revPBE gives ordered Sn0.5Ge0.5 (space group P63/mmc) (pressurized to 6 GPa) (remark: doubtful) a ΔH relative to the zinc blende (B3) phase of -9.26 meV atom⁻¹.